Computed values

| crystal | system | method | remark | adsorption energy relative to that on the clean surface (positive = destabilized) [eV] |
|---|---|---|---|---|
| H(ads) on Ru(0001) carrying 1.3 preadsorbed hfac ligands per square nanometre | 1.59 nm² cell, hfac: hexafluoroacetylacetonate | optB88-vdW//rev-vdW-DF2 | the same calculation in rev-vdW-DF2 missed its lab check on clean surfaces; the clean surface's cell may differ in width | 0.00 |
| SiH2I2 adsorbate on the Si termination of Mo3Si(110) with an existing PF3 adlayer (3.7 PF3 nm⁻²) | 1.35 nm² cell | rev-vdW-DF2 | this method missed its lab check on clean surfaces; the layer rearranges into a higher form than its reference, and a lower one may exist; an adsorbed state may be short-lived; it may split as it lands | 0.90 |
| Zn(C2H5)2 on Ir(111) with 2.5 Me-amd nm⁻² preadsorbed | 1.61 nm² cell, Me-amd: N,N'-dimethylacetamidinate | r2SCAN+rVV10//rev-vdW-DF2 | the same calculation in rev-vdW-DF2 missed its lab check on clean surfaces; an adsorbed state may be short-lived; it may split as it lands; the clean surface's cell may differ in width | 0.97 |
| Mo(CH2CHCH2)Cp(CO)2 adsorbed on Mo(110) precovered with 11.4 O per nm² | 1.75 nm² cell | RPBE//rev-vdW-DF2 | the same calculation in rev-vdW-DF2 missed its lab check on clean surfaces; the layer rearranges into a higher form than its reference, and a lower one may exist; it may split as it lands; the layer has a lower arrangement that the search missed | 4.18 |